DFT results

Task: estimate the r2SCAN result for KAgCoO2 (space group P-1).
Answer: maximum site-projected spin moment 2.790 μ_B

Task: estimate the PBEsol result for cubic BiF3 (relaxed from Fm-3m) (remark: doubtful).
Answer: average nearest-neighbor distance 2.465 angstrom and shortest Bi nearest-neighbor distance 2.465 angstrom

Q: What does PBE give for In2GeHfO7 (space group Cm)?
A: The crystallographic density D_x is 6.171 g/cc, the average nearest-neighbor distance is 1.904 angstrom, the cell parameter a is 6.746 angstrom, the b-axis lattice constant is 9.023 angstrom, the c lattice constant is 5.348 angstrom and the β (conventional cell) is 101.5 °.

Task: estimate the HSE06 result for rutile (TiO2) (uniaxially strained by -0.75% along [001]).
Answer: theoretical minimum direct band gap 3.414 eV
Experimentally, unstrained TiO2 (rutile, P42/mnm) has a smallest direct gap of 3.2 eV.